First-principles data

## OH-terminated m-HfO2(-111) (terminal OH: 2.3 nm⁻², bridging OH: 2.3 nm⁻²), C atom (bonded to 3 H and Al, and to Hf of the surface) of intact adsorbed AlMe2(OiPr), coverage 0.76 × 10¹⁴ cm⁻²
PBEsol ΔSCF on r²SCAN+rVV10 geometries results
remark: not checked against measurements
core-level C 1s binding-energy shift (relative to C bonded to 3 H and Al in gaseous AlMe2(OiPr), 1.95 Å from its heavy neighbour): -1.52 eV

## bare (111) surface of cubic bixbyite In2O3, C atom (bonded to 3 H and Si; C-Si 1.85 Å) of intact adsorbed SiMe2(NMe2)2, coverage 0.56 × 10¹⁴ cm⁻²
PBEsol ΔSCF on r²SCAN+rVV10 geometries results
remark: not checked against measurements
C 1s CLS (ref.: C bonded to 3 H and 1 Si in BDMADMS gas): 0.02 eV

## hydroxylated α-Al2O3(0001) surface with 15.3 bridging OH groups per nm², C atom (in C4FeO4; bonded to O and Fe; C-O 1.15 Å, C-Fe 1.75 Å; one of 2 alike) of the adsorbed product of the step Fe(CO)5 → Fe(CO)4* + CO, coverage 0.73 × 10¹⁴ cm⁻²
PBEsol ΔSCF on r²SCAN+rVV10 geometries results
remark: not checked against measurements; the product may have lower forms; less sure, as electrons probably drifted into a level that the hole pulls down
core-level C 1s binding-energy shift (relative to C bonded to O and Fe in gaseous Fe(CO)5, a mean over 5 such atoms): -2.61 eV

## 4H-silicon carbide, complex formed by a vacant carbon site and gallium substituting for silicon, 4H polytype, charge +1, on the C site with 4 Si at 1.89 Å and the Si site with 4 C at 1.89 to 1.90 Å, atom: C with 3 Si at 1.85 to 1.88 Å and 1 Ga at 1.97 Å, 2.0 Å from the defect
r²SCAN ΔSCF results
remark: such values missed their lab check
C 1s XPS chemical shift vs. the equivalent site in the defect-free crystal: -0.02 eV
C 1s core-level shift with respect to the site-averaged pristine bulk value: 0.01 eV
initial-state contribution to the C 1s core-level shift relative to the same site in the perfect crystal: 0.14 eV
final-state contribution to the C 1s core-level shift relative to the same site in the perfect crystal: -0.16 eV

## Ru(0001) with a quarter monolayer of atomic oxygen adsorbed at hcp hollows in a (2×2) arrangement, C atom (in a molecule with no bond to the surface; bonded to 3 H and Si; 3.2 Å above the adsorbate-free surface's top heavy atom; one of 2 alike) of intact adsorbed SiMe3(OMe), coverage 0.99 × 10¹⁴ cm⁻²
PBEsol ΔSCF on r²SCAN+rVV10 geometries results
remark: not checked against measurements; the hole is probably overscreened in this small cell
core-level C 1s binding-energy shift (relative to C bonded to 3 H and Si in gaseous SiMe3(OMe), after adding the adsorbate-free surface's work function): -0.08 eV

## Ir(111) with a quarter monolayer of O adsorbed at fcc hollows in a (2×2) pattern, C atom (bonded to 3 H and N; C-N 1.45 Å; one of 2 alike) of intact adsorbed Ta(NMe2)5, coverage 0.98 × 10¹⁴ cm⁻²
r²SCAN ΔSCF on r²SCAN+rVV10 geometries results
remark: not checked against measurements; at best metastable, as a reacted form is lower
C 1s XPS chemical shift vs. C bonded to 3 H and N in gas-phase Ta[N(CH3)2]5 (adsorbate-free surface work function added): -0.19 eV

## dried a-SiO2 with strained, exposed Si atoms and 1.4 free OH groups per nm², C atom (bonded to 2 H and 2 C) of intact adsorbed (3-aminopropyl)triethoxysilane, coverage 0.69 × 10¹⁴ cm⁻²
r²SCAN ΔSCF on r²SCAN+rVV10 geometries results
remark: not checked against measurements; one small patch, and a learned potential made the glass; the surface is metastable, as it has a lower form
core-level C 1s binding-energy shift (relative to C bonded to 2 H and 2 C in gaseous APTES): 0.86 eV
initial-state part of the C 1s shift (relative to C bonded to 2 H and 2 C in gaseous APTES): 1.60 eV
final-state (screening) part of the C 1s shift (relative to C bonded to 2 H and 2 C in gaseous APTES): -0.74 eV

## hydroxylated hexagonal La2O3(0001), with 10.0 OH per nm², C atom (in C6H17HfN2O; bonded to 2 H, N and C; one of 2 alike) of the adsorbed product of the step O-Hf(NEtMe)3* + H2O → O-Hf(NEtMe)2(OH)* + HNEtMe (earlier: Hf(NEtMe)4 binds at O-H and loses NEtMe as HNEtMe), coverage 0.83 per nm²
HSE06 ΔSCF on r²SCAN+rVV10 geometries results
remark: not checked against measurements; one of several forms of this termination; the surface is metastable, as it has a lower form; the product may have lower forms; a little less sure, as it converged slowly
ΔBE(C 1s) vs. gas-phase TEMAHf (reference C bonded to 2 H, N and C): -1.46 eV

## bare cubic TaN(100), distorted, C atom (bonded to 3 H and Pt, and to Ta of the surface) of intact adsorbed Pt(MeCp)Me3, coverage 0.65 per nm²
RPBE ΔSCF on r²SCAN+rVV10 geometries results
remark: not checked against measurements; the thin slab distorts; the surface is metastable, as it has a lower form; partly dissociated, with a bond stretched by over 18%; the slab is probably too thin, so it may be 0.4 eV off
C 1s BE shift (adsorbate-free surface WF added, ref. C bonded to 3 H and Pt in MeCpPtMe3 gas): -2.03 eV

## clean Ta(110), C atom (in C4F2; bonded to F and C, and to 3 Ta of the surface) of reacted hexafluorobutadiene (split into 4 × F (on Ta) and C4F2 (on Ta)), coverage 0.81 × 10¹⁴ cm⁻²
r²SCAN ΔSCF on r²SCAN+rVV10 geometries results
remark: not checked against measurements; other products may be lower
C 1s CLS (reference: C bonded to 2 F and C in C4F6 gas, adsorbate-free surface WF added): -6.06 eV
C 1s BE shift due to initial-state effects (reference: C attached to 2 F and one other C in an isolated C4F6 molecule, after addition of the work function of the surface without adsorbate): -2.51 eV
final-state part of ΔBE(C 1s) vs. C bonded to 2 F and C in C4F6(g) (work function Φ of the adsorbate-free surface added): -3.55 eV

## bare β-Si3N4(0001), C atom (in C5MoO5; bonded to O and Mo; one of 3 alike) of reacted Mo(CO)6 (split into C5MoO5 (on N and Si) and CO (on N and Si)), coverage 0.67 per nm²
HSE06 ΔSCF on r²SCAN+rVV10 geometries results
remark: not checked against measurements; the surface is metastable, as it has a lower form; other products may be lower
C 1s XPS binding-energy shift w.r.t. C bonded to O and Mo in gas-phase hexacarbonylmolybdenum(0): -1.31 eV

## Mo(110)-(2×1) with 0.5 ML of O in threefold hollow sites, C atom (in C3H7O; bonded to H, O and 2 C) of reacted Ti(OiPr)4 (split into C9H21O3Ti (on Mo and O) and C3H7O (on Mo)), coverage 0.55 × 10¹⁴ cm⁻²
RPBE ΔSCF on r²SCAN+rVV10 geometries results
remark: not checked against measurements; other products may be lower
core-level C 1s binding-energy shift (relative to C bonded to H, O and 2 C in gaseous Ti(OiPr)4, after adding the adsorbate-free surface's work function): -0.57 eV

## silicon (100) surface (2×1) whose dimers each carry one hydrogen atom and one OH group, with all the groups on the same side of the row, C atom (in a molecule with no bond to the surface; bonded to 2 H and 2 C) of intact adsorbed EtCOOH, coverage 0.85 × 10¹⁴ cm⁻²
r²SCAN ΔSCF on r²SCAN+rVV10 geometries results
remark: not checked against measurements; the surface is metastable, as it has a lower form; at best metastable, as a reacted form is lower
core-level C 1s binding-energy shift (relative to C bonded to 2 H and 2 C in gaseous EtCOOH): -1.22 eV
initial-state part of the C 1s shift (relative to C bonded to 2 H and 2 C in gaseous EtCOOH): 0.05 eV
final-state (screening) part of the C 1s shift (relative to C bonded to 2 H and 2 C in gaseous EtCOOH): -1.27 eV

## clean Co(0001), C atom (in C5H16NSi2; bonded to 3 H and Si; one of 5 alike) of reacted SiMe3(NHSiMe3) (split into C5H16NSi2 (on Co) and CH3 (on Co)), coverage 0.68 × 10¹⁴ cm⁻²
PBEsol ΔSCF on r²SCAN+rVV10 geometries results
remark: not checked against measurements; other products may be lower
core-level C 1s binding-energy shift (relative to C bonded to 3 H and Si in gaseous SiMe3(NHSiMe3), after adding the adsorbate-free surface's work function): -0.81 eV

## clean W(110), C atom (bonded to H and 2 C, and to W of the surface; one of 2 alike) of intact adsorbed (benzene)(1,3-cyclohexadiene)ruthenium, coverage 0.88 × 10¹⁴ cm⁻²
PBEsol ΔSCF on r²SCAN+rVV10 geometries results
remark: not checked against measurements; partly dissociated, with a bond stretched by over 18%
core-level C 1s binding-energy shift (relative to C bonded to H, 2 C and Ru in gaseous Ru(C6H6)(chd), a mean over 6 such atoms, after adding the adsorbate-free surface's work function): -1.67 eV

## AlN(0001) slab with three F adatoms per four first-layer Al atoms, C atom (in C2H5Zn; bonded to 2 H, C and Zn) of reacted ZnEt2 (split into C2H5Zn (on F) and C2H5 (on Al)), coverage 1.00 × 10¹⁴ cm⁻²
HSE06 ΔSCF on r²SCAN+rVV10 geometries results
remark: not checked against measurements; the slab has an unscreened polarization field; other products may be lower
core-level C 1s binding-energy shift relative to C bonded to 2 H, C and Zn in gaseous ZnEt2: -0.61 eV

## pristine NiAl(110), C atom (in a molecule with no bond to the surface; bonded to H, 2 C and Ru; one of 8 alike) of intact adsorbed Ru(EtCp)2, coverage 1.08 × 10¹⁴ cm⁻²
r²SCAN ΔSCF on r²SCAN+rVV10 geometries results
remark: not checked against measurements; the hole is probably overscreened in this small cell
core-level C 1s binding-energy shift (relative to C bonded to H, 2 C and Ru in gaseous Ru(EtCp)2, a mean over 8 such atoms, after adding the adsorbate-free surface's work function): -0.79 eV
final-state (screening) part of the C 1s shift (relative to C bonded to H, 2 C and Ru in gaseous Ru(EtCp)2, a mean over 8 such atoms, after adding the adsorbate-free surface's work function): -1.35 eV

## (-111)-oriented monoclinic ZrO2 after surface hydroxylation (4.5 × 10¹⁴ OH/cm² in bridging sites), C atom (bonded to H, 2 C and Hf; C-C 1.46 Å, C-Hf 2.42 Å) of intact adsorbed HfCp2Cl2, coverage 0.75 × 10¹⁴ cm⁻²
HSE06 ΔSCF on r²SCAN+rVV10 geometries results
remark: not checked against measurements; partly dissociated, with a bond stretched by over 18%; at best metastable, as a reacted form is lower; a bond of the surface opens
core-level C 1s binding-energy shift (relative to C bonded to H, 2 C and Hf in gaseous HfCp2Cl2): -2.45 eV

## SiO2 on the polar faces of 4H-SiC, C atom (bonded to 1 N at 1.47 Å and 3 Si at 1.87 to 1.90 Å; bonded to the added N; 0.7 Å into the 4H-SiC from the interface at the C face (000-1) of 4H-SiC) at a C dangling bond (backed by three Si) with added NH2 (charge 0; 0.6 Å into the amorphous SiO2 from the interface at the C face (000-1) of 4H-SiC) in a stack
HSE06 ΔSCF results
remark: atoms' shifts narrowly missed their lab check; one small model of the interface
C 1s XPS chemical shift from the mean binding energy in the defect-free 4H-SiC interior: 0.97 eV

## clean Ti(0001), C atom (in C6H5CoO; bonded to H, 2 C and Co; one of 4 alike) of the adsorbed product of the step CoCp(CO)2 → Co(C5H5)(CO)* + CO*, coverage 0.84 × 10¹⁴ cm⁻²
r²SCAN ΔSCF on r²SCAN+rVV10 geometries results
remark: not checked against measurements; the product may have lower forms
core-level C 1s binding-energy shift (relative to C bonded to H, 2 C and Co in gaseous CoCp(CO)2, after adding the adsorbate-free surface's work function): -1.82 eV
initial-state part of the C 1s shift (relative to C bonded to H, 2 C and Co in gaseous CoCp(CO)2, after adding the adsorbate-free surface's work function): 0.45 eV
final-state (screening) part of the C 1s shift (relative to C bonded to H, 2 C and Co in gaseous CoCp(CO)2, after adding the adsorbate-free surface's work function): -2.27 eV

## bare Cu2O(111), C atom (in C13H17HfO; bonded to 3 C and Hf; one of 2 alike) of reacted Hf(MeCp)2Me(OMe) (split into C13H17HfO (on O) and CH3 (on Cu)), coverage 0.81 per nm²
PBEsol ΔSCF on r²SCAN+rVV10 geometries results
remark: not checked against measurements; another termination may be more stable; the surface is metastable, as it has a lower form; includes a rearrangement of the slab; other products may be lower; less sure, as electrons probably drifted into a level that the hole pulls down
core-level C 1s binding-energy shift (relative to C bonded to 3 C and Hf in gaseous Hf(MeCp)2Me(OMe)): 0.00 eV

## hydroxylated wurtzite ZnO(0001) (5.6 bridging OH/nm²), C atom (in CH4GaO; bonded to 3 H and Ga) of the adsorbed product of the step O-GaMe2* + H2O → O-GaMe(OH)* + CH4 (earlier: GaMe3 binds at O-H and loses Me as CH4), coverage 0.92 × 10¹⁴ cm⁻²
HSE06 ΔSCF on r²SCAN+rVV10 geometries results
remark: not checked against measurements; the slab has an unscreened polarization field; the product may have lower forms
chemical shift ΔEb of the C 1s core level relative to C with 3 H and one Ga as bonded neighbours in an isolated Ga(CH3)3 molecule: -2.03 eV

## TiN(111), with a full layer of O in the places of the next N, and H on one O in three, C atom (bonded to 2 F, and to O and Ti of the surface) of intact adsorbed CF2, coverage 1.08 per nm²
PBEsol ΔSCF on r²SCAN+rVV10 geometries results
remark: not checked against measurements; an idealized termination; at best metastable, as a reacted form is lower
XPS chemical shift of C 1s vs. C bonded to 2 F in CF2(g) (adsorbate-free surface work function added): -5.76 eV

## bare Cu(111), C atom (bonded to H, 2 C and In; one of 3 alike) of intact adsorbed InCp, coverage 1.14 per nm²
PBEsol ΔSCF on r²SCAN+rVV10 geometries results
remark: not checked against measurements; a charge-transfer final state, so the main line may lie higher
core-level C 1s binding-energy shift (relative to C bonded to H, 2 C and In in gaseous InCp, after adding the adsorbate-free surface's work function): -0.53 eV

## bare Ni(111), C atom (in CO; bonded to O, and to 3 Ni of the surface) of reacted Mo(CO)6 (split into C5MoO5 (on Ni) and CO (on Ni)), coverage 1.20 per nm²
PBEsol ΔSCF on r²SCAN+rVV10 geometries results
remark: not checked against measurements; other products may be lower
C 1s core-level shift (work function of the adsorbate-free surface added) with respect to C bound to O and Mo in gaseous molybdenum hexacarbonyl: -2.66 eV